[r²SCAN] PuClF₂ in #63: sizes of spin moments (with spin-orbit coupling, Pu) = 4.35 μB, net spin moment (with spin-orbit coupling) = 4.86 μB per formula unit
[HSE] NiRuF5 in C2/c: calculated band gap = 2.56 eV
[r2SCAN+rVV10] HgC₄N₂H₄Cl₂ in #12: calculated band gap = 2.42 eV
[r2SCAN + spin-orbit coupling] Ba6Y2W3O18 in R-3m: valence spin splitting = 0.00 meV, valence spin splitting coefficient α = 0.00 eV Å, conduction spin splitting = 0.00 meV, conduction spin splitting coefficient α = 0.00 eV Å
[r2SCAN+rVV10] LiSO₃F (lithium fluorosulfate) in #12: formation energy = -1.96 eV/atom
[r²SCAN] Ba₃Sr₄(BO₃)₃F₅ in #186: distance to the next valence band = 0.00 eV
[r²SCAN] Mg₄AuGa₃ in #123: mean Bader charge (Mg) = 1.57 e, mean Bader charge (Au) = -2.18 e, mean Bader charge (Ga) = -1.37 e
[HSE] LaBiSe₃ in #11: calculated least direct gap = 1.47 eV, calculated band gap with spin-orbit coupling = 0.79 eV, calculated least direct gap with spin-orbit coupling = 0.79 eV
[r2SCAN+rVV10] C4H7CdIN2OS2 in P21/c: electrons per atom (filled shells, I 5p) = 5.6, band centre from the valence band top (filled shells, I 5p) = -1.10 eV
[r²SCAN] RhAu7 in Fm-3m: calculated band gap = 0.00 eV
[HSE] Tl₃Y₃SnS₈ in #166: calculated band gap = 0.68 eV
[r²SCAN] Pt₂Ge₃ in #11: elastic constant (C46) = 0.9 GPa